Computed values

amorphous Ga-Zn oxide (Ga:Zn = 1:5), O atom (bonded to 4 Zn; 3.82 Å from the defect) at interstitial H (charge -1; as a hydroxyl; nearest metals Zn at 2.2 Å, Zn at 2.4 Å, Zn at 2.4 Å, Zn at 2.4 Å and Zn at 2.8 Å); DFT (r2SCAN) (remark: such values missed their lab check; a learned potential made the glass; it may ionize in a larger cell; metals trap two of the electrons, and in HSE06 such forms are almost never as stable as charge +1; includes a lasting rearrangement of the glass; the sign means little, as η is near 1); ¹⁷O quadrupole coupling C_Q (eQV_zz/h) 1.82 MHz; quadrupolar asymmetry parameter η_Q 0.94
a-InGaZnO (In:Ga:Zn = 1:3:6), O atom (bonded to 4 Zn; 3.32 Å from the defect) at interstitial H (charge -1; as H on metal; nearest metals Zn at 1.6 Å, Zn at 1.8 Å, Ga at 2.5 Å, Zn at 3.1 Å and In at 3.2 Å); LAK on r²SCAN geometries (remark: such values missed their lab check; a learned potential made the glass; usually not the lowest form at this charge); ¹⁷O quadrupole coupling C_Q (eQV_zz/h) 2.67 MHz
a-InGaZnO (In:Ga:Zn = 10:1:1), O atom (bonded to 4 In; 3.09 Å from the defect) (the higher in coupling of 2 such) at an O vacancy holding two H (charge +2; as one H on metal and a hydroxyl; the missing O was bonded to 2 In and 1 Ga; nearest metals Ga at 1.8 Å, In at 2.0 Å, In at 2.3 Å, In at 3.2 Å and In at 3.5 Å); HSE06 on r²SCAN geometries (remark: such values missed their lab check; a learned potential made the glass); ¹⁷O quadrupole coupling C_Q (eQV_zz/h) 2.09 MHz
a-InGaZnO (In:Ga:Zn = 1:2:1), O atom (bonded to 1 In and 2 Ga; 3.17 Å from the defect) at interstitial H (charge -1; as a hydroxyl; nearest metals Zn at 2.2 Å, Ga at 2.2 Å, In at 2.7 Å, Zn at 2.8 Å and Ga at 3.1 Å); LAK on r²SCAN geometries (remark: such values missed their lab check; a learned potential made the glass; metals trap two of the electrons, and in HSE06 such forms are almost never as stable as charge +1); ¹⁷O quadrupole coupling C_Q (eQV_zz/h) 5.62 MHz